A Zr atom (in ClZr; bonded to Cl, and to 3 O of the surface) of the adsorbed product of the step O-H* + (O)2ZrCl2* → (O)3ZrCl* + HCl (earlier: ZrCl4 binds at O-H and loses Cl as HCl, then the grafted group loses Cl as HCl to another O-H) on amorphous SiO2 with 4.1 OH per nm² (coverage 0.69 per nm²) was studied in HSE06 ΔSCF on r2SCAN+rVV10 geometries (remark: its lab check passed, but had no case like this; one small patch, and a learned potential made the glass; the surface is metastable, as it has a lower form; its calibration, in a metal, may not carry over; the product may have lower forms; less sure for a transition metal in a compound), where its core-level Zr 3d5/2 binding energy (from the vacuum level of the adsorbate-free surface, calibrated to one measured line) equals 188.57 eV.
Within r2SCAN ΔSCF on r2SCAN+rVV10 geometries, a Zr atom (bonded to 3 N and 5 C, and to O of the surface) of intact adsorbed ZrCp(NMe2)3 on amorphous InGaZnO₄ with a surface OH density of 6.9 nm⁻² (surface concentration Γ = 0.86 nm⁻²) (remark: its lab check passed, but had no case like this; one small patch, and a learned potential made the glass; the surface is metastable, as it has a lower form; its calibration, in a metal, may not carry over; at best metastable, as a reacted form is lower; less sure for a transition metal in a compound) is found to have a core-level Zr 3d5/2 binding energy (from the vacuum level of the adsorbate-free surface, calibrated to one measured line) of 186.54 eV.
Within PBEsol ΔSCF on r2SCAN+rVV10 geometries, a Zr atom (bonded to 4 Cl, and to 2 Si and 2 Ti of the surface) of intact adsorbed ZrCl4 on pristine C54 TiSi₂(001) (surface concentration Γ = 0.64 nm⁻²) (remark: its lab check passed, but had no case like this; the thin slab distorts; the surface is metastable, as it has a lower form; partly dissociated, with a bond stretched by over 18%; its calibration, in a metal, may not carry over; less sure for a transition metal in a compound) is found to have a core-level Zr 3d5/2 binding energy (from the Fermi level, calibrated to one measured line) of 179.62 eV.
Within HSE06 ΔSCF on r2SCAN+rVV10 geometries, a surface Zr atom (bonded to 6 O, and to Cl of the adsorbate; 1.4 Å below the adsorbate-free surface's top heavy atom; one of 4 alike) beside the adsorbed product of the step HfCl3* → HfCl2* + Cl* (earlier: HfCl4 dissociates at its bond to Cl) on clean monoclinic ZrO₂(1̄11) surface (surface concentration Γ = 0.75 nm⁻²) (remark: its lab check passed, but had no case like this; its calibration, in a metal, may not carry over; the product may have lower forms; less sure for a transition metal in a compound) is found to have a core-level Zr 3d5/2 binding energy (from the vacuum level of the adsorbate-free surface, calibrated to one measured line) of 186.97 eV.
A Zr atom (bonded to 4 N) of gaseous tetrakis(dimethylamido)zirconium (Zr(NMe2)4) (isolated molecule) was studied in RPBE ΔSCF on r2SCAN+rVV10 geometries (remark: its lab check passed, but lacked some of these elements; its calibration, in a metal, may not carry over; less sure for a transition metal in a compound), where its core-level Zr 3d5/2 binding energy (from the vacuum level, calibrated to one measured line) equals 185.03 eV.
A Zr atom (in Cl2Zr; bonded to 2 Cl, and to 4 O of the surface) of the adsorbed product of the step O-H* + O-ZrCl3* → (O)2ZrCl2* + HCl (earlier: ZrCl4 binds at O-H and loses Cl as HCl) on hydroxylated α-Al2O3(0001), with 15.3 bridging OH per nm² (coverage 0.73 per nm²) was studied in r2SCAN ΔSCF on r2SCAN+rVV10 geometries (remark: its lab check passed, but had no case like this; its calibration, in a metal, may not carry over; the product may have lower forms; less sure for a transition metal in a compound), where its core-level Zr 3d5/2 binding energy (from the vacuum level of the adsorbate-free surface, calibrated to one measured line) equals 185.76 eV.
Within r2SCAN ΔSCF on r2SCAN+rVV10 geometries, a Zr atom (bonded to 4 Cl, and to 4 Al of the surface) of intact adsorbed ZrCl4 on clean (111) surface of aluminum (surface concentration Γ = 0.91 nm⁻²) (remark: its lab check passed, but had no case like this; its calibration, in a metal, may not carry over; less sure for a transition metal in a compound) is found to have a core-level Zr 3d5/2 binding energy (from the Fermi level, calibrated to one measured line) of 180.35 eV.
Within PBEsol ΔSCF on r2SCAN+rVV10 geometries, a Zr atom (in C6H18N3Zr; bonded to 3 N, and to 2 O of the surface) of the adsorbed product of the step O-H* + Zr(NMe2)4 → O-Zr(NMe2)3* + HNMe2 on hydroxylated (1̄11) surface of monoclinic HfO₂ with 2.3 terminal and 2.3 bridging OH groups per nm² (surface concentration Γ = 0.76 nm⁻²) (remark: its lab check passed, but had no case like this; its calibration, in a metal, may not carry over; the product may have lower forms; less sure for a transition metal in a compound) is found to have a core-level Zr 3d5/2 binding energy (from the vacuum level of the adsorbate-free surface, calibrated to one measured line) of 185.45 eV.
A Zr atom (bonded to 4 N, and to 2 Si of the surface) of intact adsorbed Zr(NMe2)4 on clean (100) surface of silicon with p(2×2) ordering of buckled dimers (surface concentration Γ = 0.85 nm⁻²) was studied in HSE06 ΔSCF on r2SCAN+rVV10 geometries (remark: its lab check passed, but had no case like this; its calibration, in a metal, may not carry over; less sure, as electrons probably drifted into a level that the hole pulls down; less sure for a transition metal in a compound), where its core-level Zr 3d5/2 binding energy (from the vacuum level of the adsorbate-free surface, calibrated to one measured line) equals 185.71 eV.
Within r2SCAN ΔSCF on r2SCAN+rVV10 geometries, a Zr atom (in C11H24N3Zr, which has no bond to the surface; bonded to 3 N and 5 C) of reacted ZrCp(NMe2)3 (turned into C11H24N3Zr (with H from the slab, with no bond to the surface)) on Ru(0001) with 1 ML of H in fcc sites (surface concentration Γ = 0.99 nm⁻²) (remark: its lab check passed, but had no case like this; its calibration, in a metal, may not carry over; other products may be lower; a charge-transfer final state, so the main line may lie higher; less sure for a transition metal in a compound) is found to have a core-level Zr 3d5/2 binding energy (from the Fermi level, calibrated to one measured line) of 181.26 eV.
Within PBEsol ΔSCF on r2SCAN+rVV10 geometries, a Zr atom (bonded to 4 Cl, and to 3 N of the surface) of intact adsorbed ZrCl4 on AlN(0001), with NH2 on three in four of the top Al atoms and NH3 on the rest (coverage 1.00 per nm²) (remark: its lab check passed, but had no case like this; the slab has an unscreened polarization field; the slab's own field lowers the top's lines by roughly 0.55 eV against the substrate's; its calibration, in a metal, may not carry over; less sure for a transition metal in a compound) is found to have a core-level Zr 3d5/2 binding energy (from the vacuum level of the adsorbate-free surface, calibrated to one measured line) of 185.07 eV.
A Zr atom (bonded to 4 N) of intact adsorbed Zr(NMe2)4 on clean (110) surface of molybdenum (surface concentration Γ = 0.89 nm⁻²) was studied in RPBE ΔSCF on r2SCAN+rVV10 geometries (remark: its lab check passed, but had no case like this; its calibration, in a metal, may not carry over; less sure for a transition metal in a compound), where its core-level Zr 3d5/2 binding energy (from the Fermi level, calibrated to one measured line) equals 179.72 eV.